Calculated properties

optB88-vdW//rev-vdW-DF2 run on CH4 on Rh(100) (remark: the same calculation in rev-vdW-DF2 missed its lab check) finished: E_ads (negative if bound) = -0.20 eV
r²SCAN+rVV10//rev-vdW-DF2 run on AlH(CH3)2 adsorbed on Al-terminated θ-CuAl2(001) precovered with 2.2 dmap per nm², 1.83 nm² cell, dmap: 1-dimethylamino-2-propoxide (remark: the same calculation in rev-vdW-DF2 missed its lab check on clean surfaces; the layer rearranges into a higher form than its reference, and a lower one may exist) finished: E_ads (negative if bound) = -1.48 eV
r²SCAN+rVV10//rev-vdW-DF2 run on Ir(hfac)(CO)2 adsorbed on Ir(111) precovered with 5.0 O per nm², 1.61 nm² cell, hfac: hexafluoroacetylacetonate (remark: the same calculation in rev-vdW-DF2 missed its lab check on clean surfaces) finished: E_ads (negative if bound) = -3.07 eV, ΔE_ads relative to the clean surface (positive = weaker adsorption) = 0.55 eV
rev-vdW-DF2 run on tricarbonyl(1,3-cyclohexadiene)ruthenium adsorbed on bare Cu(111), associative (non-dissociative) adsorption at 1.14 nm⁻² (remark: the same calculation in r2SCAN+rVV10 missed its lab check; partly dissociated, with a bond stretched by over 18%; at best metastable, as a reacted form is lower in r2SCAN+rVV10) finished: adsorption energy E_ads (negative = exothermic) = -1.04 eV
optB88-vdW//rev-vdW-DF2 run on WBr5 on N(CH3)2-precovered (3.2 nm⁻²) Si-terminated tetragonal WSi2(112), periodic surface cell of 1.24 square nanometres (remark: the same calculation in rev-vdW-DF2 missed its lab check on clean surfaces) finished: E_ads (negative if bound) = -1.72 eV, ΔE_ads relative to the clean surface (positive = weaker adsorption) = 1.67 eV
RPBE-D3//r²SCAN+rVV10 run on W(NtBu)2(NMe2)2 adsorbed on Si(100)-(2×1), with one NH2 and one H on each dimer, and every NH2 on the same side of the row, coverage 0.42 per nm², intact (remark: not checked against measurements) finished: adsorption energy E_ads (negative = exothermic) = -0.80 eV
rev-vdW-DF2 run on N2O adsorbed on Ru(0001) precovered with 1.9 chd per nm², 1.59 nm² cell, chd: 1,3-cyclohexadiene (remark: this method missed its lab check on clean surfaces) finished: E_ads (negative if bound) = -1.60 eV
rev-vdW-DF2 run on MoCp(CO)2(NO) adsorbed on Mo(321) precovered with 10.8 NH per nm², periodic surface cell of 1.67 square nanometres (remark: this method missed its lab check on clean surfaces; the surface itself rearranges; an adsorbed state may be short-lived; it may split as it lands) finished: E_ads (negative if bound) = -1.66 eV